rev-vdW-DF2 gives K2MgZnSb2 in P-4m2 a theoretical electronic band gap of 0.15 eV.
HSE06 predicts that monoclinic IrTe2Cl in P21/m has a theoretical electronic band gap of 0.94 eV.
PBE predicts that SmPd2Al3 in P6/mmm (remark: 4f levels left out) has a theoretical electronic band gap of 0.00 eV.
r2SCAN gives hexagonal TbGa2 in P6/mmm (remark: 4f levels left out) a theoretical electronic band gap of 0.00 eV.